Task: estimate the PBEsol result for Zr incorporated on the Hf sublattice (site 2 of 3) in Hf6C5 [#166] (on 1 of 18 sublattice sites).
Answer: electronic DOS in a window of about ±0.4 eV centered on the Fermi energy 0.408 states/eV per atom

Q: What does r2SCAN give for the FeB-type titanium monosilicide(110) surface (9.5 Å thick film)?
A: The specific surface energy is 1.9 J/m².

Task: estimate the HSE06 result for Pd incorporated on the Au sublattice in CaMg2Au2 [#10] (on 1 of 12 sublattice sites).
Answer: substitutional energy -0.3 eV

Task: estimate the PBEsol result for Sn substituting for V in TaVO5 [Pnma] (1 in 4) (remark: doubtful).
Answer: total magnetic moment per cell 0.250 μB and largest atomic spin magnetic moment 0.041 μB